DFT results

| compound | space group | case | theory | average nearest-neighbour interatomic distance [angstrom] | average Rh-site bond length (14 nearest neighbors) [angstrom] |
|---|---|---|---|---|---|
| tetragonal NiRh₅Ti₄ | P4/mmm, #123 | on the lattice of Ti4Co5Ni | GGA-PBEsol | 2.489 | 2.677 |